GGA-PBE run on chalcopyrite ZnSiAs2 finished: Voigt–Reuss–Hill shear modulus = 42.30 GPa, Hill Young's modulus EH = 104.9 GPa, elastic stiffness c11 = 107.4 GPa, elastic stiffness c12 = 46.02 GPa, elastic stiffness c13 = 48.89 GPa, elastic stiffness c33 = 104.4 GPa
GGA-PBE run on Ga2TeSe [R3m], sheet, 3 layers (remark: doubtful) finished: valence band maximum below the vacuum level = 4.46 eV
rVV10 run on Ta3Mo2CrN6 [P3m1] finished: electronic density of states near the Fermi level (within about 0.4 eV) = 0.475 states/eV per atom
WC run on ordered Ta0.5Nb0.5WO4 [#35] (remark: doubtful: it includes the strain energy of another functional's geometry) finished: mixing energy relative to NbWO4 and TaWO4 in the P-421m structure = -1.276 meV/atom